Simulation summary

Task: estimate the r2SCAN, with polar phonons by Feynman's polaron result for RbSbBrF3 in P-1.
Answer: Fröhlich polaron mass for electrons 4.393 mₑ